DFT results

crystal & symmetry & system & method & remark & work function Φ [eV] \\
\hline
monoclinic Al5Ti & C2/m & (010)-oriented surface, t_film = 12.8 Å & r2SCAN meta-GGA & - & 4.0 \\
PtAg3 & - & (010) film, about 8 Å thick ({110} on the underlying cubic axes) & DFT (PBEsol) & - & 4.6 \\
B1 scandium monoselenide & - & (110)-oriented surface, t_film = 15.3 Å & HSE06 hybrid DFT & - & 3.1 \\
NiAgIn2 & Imm2 & (100) surface, 8.8 Å film & r²SCAN+rVV10 & - & 4.1 \\
Mg4GaSn5 & P4/mmm & (110) surface, 4.7 Å film & DFT-LDA & - & 4.5 \\
BaCoSi & P4/nmm & (100) surface, 5.8 Å film & DFT (PBEsol) & - & 2.2 \\
FeGaMn2 & - & (110) surface slab, thickness ≈ 8 Å, Sn substituted for the outermost Ga & r2SCAN meta-GGA & doubtful & 4.5 \\
AsPdRh & - & (10-10) surface slab, slab thickness of about 11 Å, indexed in the ordered cell, Pd atoms nearest the surface replaced with Cu & HISS & - & 4.6 \\